DFT results

1. luzonite Ga0.75Al0.25As in P-43m, silicon at an interstitial site (Si_i), ordered phase of the alloy: r2SCAN with HSE06 band edges (remark: a charge may not be stable; a lower state may be missing; the guest may have taken a host atom's site; a further charge may be stable) most positive stable charge 4 e
2. bare W(110), band of the skeletal bend at C bonded to two C, N and two W (mixed with the symmetric W-C stretch of C bonded to two C, N and two W; the 3rd highest in wavenumber of 3 such; one mode per cell) at the reacting site after the step aniline → NHPh* + H* (aniline dissociates at a bond to H), 1.1 nm² cell: PBEsol (remark: not checked against measurements; the product may have lower forms) out-of-plane IR intensity per cell 0.3 km/mol